Simulation summary

Calculations on a MoS2 multilayer of 6 layers in the AbA BcB CaC BcB CaC AbA stacking order (site order: bottom to top, uppercase = anion) with HSE06 on r2SCAN+rVV10 geometries (remark: not checked against measurements) yield a layer-projected weight of the valence band maximum (VBM) on layer 6 from the bottom of 6 %, a CB edge position (K point) vs. top vacuum level of -4.367 eV, a share of the CBM partial charge density in layer 1 from the bottom of 100 %, a share of the CBM partial charge density in layer 2 from the bottom of 0.00 %, a share of the CBM partial charge density in layer 3 from the bottom of 0.00 % and a share of the CBM partial charge density in layer 4 from the bottom of 0.00 %.